Compound, Space group, Case, Theory, "Calculated direct gap E_g,dir [eV]"
hexagonal Y2ScAlO6, #187, fixed La2ScAlO6 cell, B3LYP, 5.035